| Compound | Symmetry | Case | Functional | Remark | Result |
|---|---|---|---|---|---|
| FrLiMgTe2 | I-4m2 | neutral Li vacancy, 25-atom cell | LDA | - | theoretical widest gap in the density of states around E$_F$ 2.007 eV; theoretical energy separation between the highest filled and lowest empty states 0.000 eV |
| Ba4SbAs3 | P1 | - | PET-OMat-S (machine-learned potential) | - | E$_f$ -1.0 eV per atom |
| CsRbTlBi | No. 44 | (010) face, 12.5 Å film | HISS | - | theoretical bandgap 0.5 eV |
| Ag$_{15}$InSn$_4$ | No. 123 | neutral oxygen interstitial defect, 40-atom cell, from the pure elements | MACE-MPA-0 (machine-learned potential) | - | E$_{form}$ -0.5 eV |
| HfZr$_2$NbTe$_8$ | No. 2 | neutral tellurium monovacancy (site 2 of 4), 24-atom cell | rVV10 | - | average DOS within approximately ±0.4 eV of the Fermi level 0.489 states/eV per atom |
| Co2Ge | - | (100) film, about 7 Å thick, with Ir for the outermost Co | PBEsol+DMFT | - | largest long-lived d-shell local moment in the paramagnetic state 0.968 Bohr magnetons; largest instantaneous d-shell magnetic moment 1.635 Bohr magnetons; quasi-particle mass in units of the bare band mass 1.990 |
| MgZn$_5$S$_2$Se$_4$ | No. 8 | neutral zinc monovacancy (site 1 of 5), 24-atom cell | OFR2 | doubtful: the moment doesn't fit the electron count, so bands are partly filled on this k-mesh | total spin magnetic moment of the cell 1.219 Bohr magnetons; largest on-site spin moment 0.184 Bohr magnetons |
| ordered Mg$_{0.2}$Zn$_{0.8}$S$_{0.8}$Se$_{0.2}$ | No. 44 | (100) face, 5.8 Å film | GGA-PBEsol | - | ionization energy 5.6 eV |
| HfTi4C2N3 | I4mm | - | GGA-PBEsol | without LO-TO splitting | highest-frequency Γ mode without LO–TO splitting 652 cm-1 |
| NiCuIn$_4$ | No. 123 | - | PET-OMat-S (machine-learned potential) | - | single-crystal elastic constant C44 26.76 GPa; Hill-averaged Poisson ratio 0.301; aggregate compressional wave velocity V$_P$ 3.572 km/s; speed of sound (shear waves, polycrystal) 1.907 km/s; θ$_D$^el 230.7 K |
| Sc$_2$ZrIn | - | slab cut parallel to the (100) plane, about 13 Å thick ({110} on the underlying tetragonal axes), with Li for the outermost Sc | HSE | - | theoretical bandgap 0.0 eV |
| MgZr | No. 129 | (101) face, 8.7 Å film | r²SCAN+SOC | - | average DOS within approximately ±0.2 eV of the Fermi level 0.957 states/eV per atom |
| TaWMo3S10 | Cm | sheet, 2 layers | LDA | - | average DOS within approximately ±0.2 eV of the Fermi level 0.259 states/eV per atom |
| MoSi$_3$C$_4$ | No. 1 | - | SCAN+rVV10 | - | average DOS within approximately ±0.4 eV of the Fermi level 0.296 states/eV per atom |
| Sc$_3$Pd$_{12}$Sb | No. 123 | neutral palladium antisite on the scandium site (site 2 of 2), 32-atom cell | SG4 | - | average DOS within approximately ±0.4 eV of the Fermi level 0.702 states/eV per atom |
| Ba2HfTe4 | P21/m | Sc substituting for Hf, 1 in 4 | r²SCAN | doubtful | substitution energy E$_{sub}$ 0.0 eV |